DFT results

Calculations on CuGa$_2$AsSe$_2$ in Cmc2$_1$, no. 36 with hybrid DFT (HSE06) yield a calculated minimum direct energy gap of 0.90 eV and a calculated band-gap energy (incl. SOC) of 0.86 eV.

Calculations on Ca$_6$N$_2$Te$_3$ in I4/mmm, no. 139 with r²SCAN+rVV10 yield a calculated minimum direct energy gap of 1.41 eV and a calculated band-gap energy (incl. SOC) of 1.34 eV.